DFT results

Si, S-H pair (S(Si)–H(i)), charge 0, spin 1/2, about C3v symmetry, nucleus: Si with 4 Si at 2.36 to 2.37 Å, 5.91 Å from the atom with the most spin, mean of 6 alike by HSE06 (remark: the cell is far too small for this state; the isotropic part lacks core polarization) -> principal ²⁹Si hyperfine value (smallest in size) -15.9 MHz, principal ²⁹Si hyperfine value (middle in size) -16.3 MHz, principal ²⁹Si hyperfine value (largest in size) -17.8 MHz